Calculated properties

Task: estimate the r²SCAN+rVV10 result for Rb2PbO2 (P-1).
Answer: V/N 24.5 Å³/atom